Calculated properties

Compound; Symmetry; Case; Method; Site spin magnetisation (Voronoi-cell integration) [electrons]
monoclinic HfO2; P21/c; Zr on Hf's site next to a vacancy of O, charge -1, spin 1/2, on the O site with 4 Hf at a mean 2.20 Å, about C1 symmetry, nucleus: Hf with 6 O at 2.05 to 2.25 Å, 3.36 Å from the atom with the most spin; PBEsol on HSE06 geometries; 0.058